formula, space group, functional, computed electronic band gap [eV]
PtVO4, I41md, HSE, 2.08